Calculated properties

We ran r2SCAN on intermetallic AgIn₈ in I4/mmm (remark: metallic, and in good metals electrons carry most of the heat) and found that its ratio of bulk to shear moduli (K/G) is 8.00, its longitudinal sound velocity is 2.64 km/s, its sound velocity vT (shear mode) is 0.87 km/s, its average sound velocity is 0.98 km/s, its TD is 100 K and its κph,min is 0.29 W/m·K.

We ran r2SCAN on intermetallic TaNi₃Pt₄ in I4/mmm (remark: metallic, and in good metals electrons carry most of the heat) and found that its ratio of bulk to shear moduli (K/G) is 2.31, its longitudinal sound velocity is 4.69 km/s, its sound velocity vT (shear mode) is 2.46 km/s, its average sound velocity is 2.75 km/s, its TD is 341 K and its κph,min is 0.93 W/m·K.

We ran r2SCAN on SrAg₂GeS₄ in I222 and found that its ratio of bulk to shear moduli (K/G) is 2.61, its longitudinal sound velocity is 3.95 km/s, its sound velocity vT (shear mode) is 1.99 km/s, its average sound velocity is 2.23 km/s, its TD is 235 K and its κph,min is 0.55 W/m·K.

We ran r2SCAN on LaNb6Sn5 in R-3m (remark: metallic, and in good metals electrons carry most of the heat) and found that its ratio of bulk to shear moduli (K/G) is 1.86, its longitudinal sound velocity is 5.18 km/s, its sound velocity vT (shear mode) is 2.90 km/s, its average sound velocity is 3.22 km/s, its TD is 346 K and its κph,min is 0.79 W/m·K.